## Ge2Sb2Se2Te3 (space group Cm), +0.5% uniaxial strain parallel to [100]
r2SCAN results
maximum distance from Sb to its first-shell neighbors: 3.325 Å
average Poisson strain: -0.034 %

## SnSSe, freestanding sheet, in the WSSe lattice
PBEsol results
remark: doubtful
WF: 5.4 eV

## Ge2Sb2STe4 (space group Cm)
r2SCAN results
calculated E_gap: 0.2 eV

## AuInSn (space group Amm2), under uniaxial strain of +2% in the [001] direction, other dimensions fixed
r2SCAN results
mean nearest-neighbour distance: 2.870 Å
minimum first-shell distance around Au: 2.856 Å
maximum distance from Au to its first-shell neighbors: 2.925 Å

## TaMo2ReS8 (space group Pmm2), -1.5% equibiaxial strain in (010)
vdW-DF-C09 results
calculated E_gap: 0.0 eV

## Pt3Ni3Sb2 (space group P-4m2)
PET-OMat-S (machine-learned potential) results
Voigt–Reuss–Hill shear modulus: 23.92 GPa
E_VRH: 68.56 GPa
C11: 201.3 GPa
C12: 168.8 GPa
C13: 144.1 GPa
C33: 225.9 GPa

## In2Ga3Al3N8 (space group Pm), -1% equibiaxial strain in (100)
PBEsol results
remark: doubtful
hole conductivity effective mass (directional harmonic mean): 0.547 m_0

## wurtzite GaN, under biaxial strain of +1.5% in the (0001) plane, other dimensions fixed
PBE0@PBE results
calculated E_gap: 3.3 eV
expt.: unstrained GaN (P63mc): band gap 3.4 eV (bulk)

## Na2CrV3O8 (space group P1)
r2SCAN results
largest on-site spin moment: 3.500 μ_B

## CaCN2 (space group R-3m), +1% biaxial strain in the (0001) plane, other dimensions held
PBE0@PBE results
calculated minimum direct energy gap: 6.344 eV

## Nb2WMoSe8 (space group Imm2), +3% biaxial strain in the (010) plane, other dimensions held
r2SCAN+rVV10 results
remark: doubtful
near-Fermi-level density of states (DOS, window half-width ≈ 0.4 eV): 0.386 states/eV per atom

## TiCoPtCu (space group Pmmm)
EAM (force field) results
remark: doubtful: it relaxed to a cell whose proportions differ from the given one's by over 8%
lowest optical-branch frequency at the BZ center (negative for an imaginary mode): 136.4 cm^-1